First-principles data

Formula  Space group  Case  Theory  Remark  Result
perovskite-structured GdScO₃  -  epitaxial (001) film, -3% in-plane biaxial strain, P21/m symmetry, axes a_pc ≤ b_pc  GGA-PBEsol  not checked against measurements  lattice constant a 3.821 Å; lattice constant b 3.821 Å; lattice constant c 4.056 Å; volume per formula unit 59.14 Å³; mean bond angle at the anions that join octahedra 140.9 degrees; largest deviation of a cell angle from 90° 2.9 degrees
clean Cu(111) surface  -  Si atom (in Cl2HSi; bonded to H and 2 Cl, and to 3 Cu of the surface) of reacted SiHCl3 (split into Cl2HSi (on Cu) and Cl (on Cu)), coverage 1.14 × 10¹⁴ cm⁻²  r2SCAN ΔSCF on r2SCAN+rVV10 geometries  its lab check passed, but had no case like this; other products may be lower  core-level Si 2p3/2 binding energy (from the Fermi level, calibrated to one measured line) 100.83 eV
zinc-blende AlP  F-43m  interstitial Ta, in the growth that favours it most, with chemical potentials relative to the elements of -0.79 eV for Ta  r2SCAN with HSE06 band edges  a lower state may be missing; not checked against measurements  formation energy with Fermi level at valence band top (charge +2) 1.71 eV; formation energy with Fermi level at valence band top (charge +1) 3.03 eV; formation energy with Fermi level at valence band top (charge 0) 4.86 eV; formation energy with Fermi level at valence band top (charge -1) 7.20 eV; formation energy with Fermi level in mid gap 3.99 eV
metal-ferroelectric-metal stack of (001)-oriented P4mm BaTiO₃ and Ir(001) electrodes at zero bias  -  17 cation planes thick, ending in BaO, fcc Ir strained to fit the film, abrupt single-domain model, planes counted from the interface that the polarization points away from  r2SCAN+rVV10  not checked against measurements  mean cation Bader charge in cation plane 1 1.48 e; mean cation Bader charge in cation plane 2 2.25 e; mean cation Bader charge in cation plane 3 1.57 e; mean cation Bader charge in cation plane 4 2.28 e; mean cation Bader charge in cation plane 5 1.57 e; mean cation Bader charge in cation plane 6 2.28 e
H-passivated Si(001)-(2×1) with one Ge atom immediately below the reaction site  -  reaction H* + H* → H2(g) (recombinative desorption) at neighbouring atoms of two dimers in one row (Si-H and Si-H), cell cross-section 2.36 nm² parallel to the surface  RPBE//r2SCAN+rVV10  not checked against measurements  reaction energy (to the separated products) 2.10 eV; reaction energy (to the adsorbed products, before desorption) 2.12 eV; desorption energy of the gaseous product -0.02 eV
am-InGaZnO₄  -  Ga atom (bonded to 5 O; to 4 O without the defect; 3.04 Å from the defect) at interstitial H (charge -1; as H on metal; nearest metals Ga at 1.7 Å, Zn at 1.7 Å, Ga at 3.0 Å, In at 3.3 Å and Ga at 3.4 Å)  r²SCAN  such values missed their lab check; a learned potential made the glass; the structure isn't a minimum in HSE06; usually not the lowest form at this charge  quadrupole coupling C_Q of ⁷¹Ga 19.6 MHz; field-gradient asymmetry η 0.46
gas-phase reaction WO(NEtMe)4 → WO(NEtMe)3 + NEtMe  -  -  a collision-limit estimate on PBE0-D3(BJ)  not checked against measurements  log10 of an upper bound on the high-pressure rate constant in s⁻¹ (200 °C) -2.3; log10 of an upper bound on the high-pressure rate constant in s⁻¹ (300 °C) 2.0; log10 of an upper bound on the high-pressure rate constant in s⁻¹ (400 °C) 5.0
[Ru(C₆H₄N₃)(H₂O)₅]⁺ in aqueous solution  -  octahedral, singlet, ligand bound by 1 ring N; ligand, in any protonation state: benzotriazole  B3LYP-D4/C-PCM with no outer waters  -  highest harmonic wavenumber 3818 cm-1